Simulation summary

| formula | case | functional | remark | result |
|---|---|---|---|---|
| reaction Co(acac)2* + H* → Co(acac)* + Hacac* on Si-terminated CoSi2(111) | Hacac: acetylacetone (enol), acac: acetylacetonate | r2SCAN+rVV10//rev-vdW-DF2 | this method puts whole depositions too far uphill | reaction energy at infinite separation of the adsorbed species -0.01 eV |
| the reaction acac* + H2O* → Hacac* + OH* on Co(0001) | Hacac: acetylacetone (enol), acac: acetylacetonate | rev-vdW-DF2 | not checked against measurements | reaction energy at infinite separation of the adsorbed species 0.01 eV |
| amorphous Si3N4 with 4.3 NH2 and 4.3 NH per nm² | reaction [C4H11O3Si]* + Mo(CO)6 → [C4H11O3Si]Mo(CO)5* + CO at a full inhibitor layer of butyltrihydroxysilane (bound by Si(nBu)(OH)3 + NH2* → SiC4H11O3* + NH3; 3.4 per nm²), less one molecule per cell,, 1.16 nm² cell | rev-vdW-DF2//r2SCAN+rVV10 | not checked against measurements; its edge-sharing tetrahedra may be unusually reactive; one patch of a glass that a learned potential made; the reference layer relaxed to a lower form; the separated products may be too high; the slab has a lower form | reaction energy between isolated reactants and isolated products 0.43 eV |
| bare Ir(111) surface | etch step O3(g) → O (on 1 Ir) + O2 (on 2 Ir) (O3 breaking its O-O bond), cell area 1.02 nm² | RPBE//r2SCAN+rVV10 | not checked against measurements; its electronic state is in doubt | ΔE from the separated reactants to the product -2.63 eV |
| Ru(CO)_ads → Ru_ads + CO_ads on ruthenium (101̄1) | - | optB88-vdW//rev-vdW-DF2 | this method puts whole depositions too far uphill | reaction energy at infinite separation of the adsorbed species -0.09 eV |
| elementary step Mo((CH₃)₃CN)2* → Mo((CH₃)₃CN)* + (CH₃)₃CN* on molybdenum (321) | - | optB88-vdW//rev-vdW-DF2 | this method puts whole depositions too far uphill | reaction energy at infinite separation of the adsorbed species -0.03 eV |
| reaction Rh(acac)3* → Rh(acac)2* + acac* on Al/Rh-terminated RhAl(110) | acac: acetylacetonate | rev-vdW-DF2 | this method puts whole depositions too far uphill | reaction energy at infinite separation of the adsorbed species -2.43 eV |
| Mo(NH)F₃(a) + H(a) → Mo(NH)F₂(a) + HF(a) step on a β-Mo₂N(001) slab with both Mo and N in the terminating layer | - | rev-vdW-DF2 | this method puts whole depositions too far uphill | reaction energy at infinite separation of the adsorbed species 1.87 eV |
| dissociation of adsorbed CH₂C(CH₂)NH into adsorbed CH₂C(CH₂)N and an adsorbed H atom on Ni-terminated δ-Ni₂Si(100) (axes b < a < c) | - | RPBE//rev-vdW-DF2 | not checked against measurements | reaction energy at infinite separation of the adsorbed species 0.29 eV |
| the reaction AlH(Cp)* → AlH* + (Cp)* on Al-terminated RuAl(100) | - | optB88-vdW//rev-vdW-DF2 | this method puts whole depositions too far uphill | reaction energy at infinite separation of the adsorbed species -0.12 eV |
| native copper oxide modeled as Cu₂O(100) with 5.6 bridging OH nm⁻² | reaction C3H9OSi* + H2 → C3H10OSi + H* at a full inhibitor layer of (dimethylamino)trimethylsilane (bound by SiMe3(NMe2) + H* → SiC3H9* + C2H7N; 2.8 per nm²), supercell area of 1.43 nm² | rev-vdW-DF2//r2SCAN+rVV10 | r2SCAN+rVV10 missed its lab check on layers' densities and losses; the gaseous product is hardly bound there | ΔEr for forming the adsorbed products from the non-interacting reactants 0.62 eV |
| CH₂CH₂CHC(a) → CHCH₂CHC(a) + H(a) on the Rh(211) facet | - | r2SCAN+rVV10//rev-vdW-DF2 | not checked against measurements; the slab's lower magnetic state isn't used | reaction energy at infinite separation of the adsorbed species -0.15 eV |